rearranged form of bare β-Si3N4(0001), one impact of a neutral 25 eV Ar atom, incident along the normal, on a line that passes 1.78 Å from N 0.8 Å below the top and 0.46 Å from Si 1.9 Å below the top, slab at 0 K, depths below the host's highest atom, negative above it | r2SCAN molecular dynamics (remark: one trajectory, not a mean) | kinetic energy of the slab (at 1.2 fs) 0.00 eV | kinetic energy of the slab (at 7.1 fs) 0.00 eV | kinetic energy of the slab (at 13.1 fs) 0.03 eV | kinetic energy of the slab (at 19.2 fs) 0.36 eV | kinetic energy of the slab (at 26.4 fs) 2.53 eV | kinetic energy of the slab (at 28.3 fs) 4.22 eV
pristine tungsten (100) surface, one impact of a neutral 25 eV He atom, incidence: normal, impact parameters: 1.63 Å (first-layer W) and 1.06 Å (W, 1.5 Å deep), slab temperature: 0 K, depth origin: topmost host atom, positive downward | r2SCAN molecular dynamics (remark: one trajectory, not a mean) | kinetic energy of the slab (at 0.4 fs) 0.00 eV | kinetic energy of the slab (at 2.3 fs) 0.00 eV | kinetic energy of the slab (at 4.1 fs) 0.00 eV | kinetic energy of the slab (at 6 fs) 0.00 eV | kinetic energy of the slab (at 8 fs) 0.00 eV | kinetic energy of the slab (at 10 fs) 0.01 eV
(101) face of α-cristobalite SiO2 functionalized with 4.9 Si–H per nm², one impact of a neutral 25 eV Ar atom, incidence along the surface normal, impact parameter 0.66 Å with respect to H at height 0.8 Å and 1.16 Å with respect to Si at depth 0.5 Å, surface temperature 0 K, depth counted downward from the top host atom | r2SCAN molecular dynamics (remark: the total energy wasn't well conserved; one trajectory, not a mean) | kinetic energy of the slab (at 1.2 fs) 0.00 eV | kinetic energy of the slab (at 7.1 fs) 0.00 eV | kinetic energy of the slab (at 13 fs) 0.04 eV | kinetic energy of the slab (at 19 fs) 0.50 eV | kinetic energy of the slab (at 26.1 fs) 2.93 eV | kinetic energy of the slab (at 33.5 fs) 3.54 eV
pristine monoclinic HfO2(-111), one impact of a neutral 25 eV F atom, normal impact, aimed 0.1 Å from the top Hf atom, perpendicular distances of the path 1.69 Å to O level with the top and 0.10 Å to Hf 0.9 Å below the top, slab temperature 0 K, depth zero at the host's highest atom, positive into the slab, negative above | r2SCAN molecular dynamics (remark: the pseudopotentials make the closest collision's repulsion too high; the total energy wasn't well conserved; one trajectory, not a mean) | kinetic energy of the slab (at 23.9 fs) 9.20 eV | kinetic energy of the slab (at 28.7 fs) 8.39 eV | kinetic energy of the slab (at 33.6 fs) 7.46 eV | kinetic energy of the slab (at 38.7 fs) 6.89 eV | kinetic energy of the slab (at 80.8 fs) 3.53 eV | kinetic energy of the slab (at 499.6 fs) 3.67 eV
free sheet of graphene, one impact of a neutral 25 eV F atom, perpendicular impact on a slab at 0 K, lateral offsets of 1.10 and 1.11 Å from two uppermost C atoms, depth positive below the highest host atom and negative above | r2SCAN molecular dynamics (remark: one trajectory, not a mean) | kinetic energy of the slab (at 35.2 fs) 7.26 eV | kinetic energy of the slab (at 46.2 fs) 7.68 eV | kinetic energy of the slab (at 68.6 fs) 8.45 eV | kinetic energy of the slab (at 77.2 fs) 8.24 eV | kinetic energy of the slab (at 85.9 fs) 9.07 eV | kinetic energy of the slab (at 104.3 fs) 9.21 eV